cristobalite-like GeSe2 in I-42d, Ni_i defect by r²SCAN+rVV10 (remark: a lower state may be missing) => local magnetic moment on the Ni atom in charge state -1, within its PAW sphere 0.31 Bohr magnetons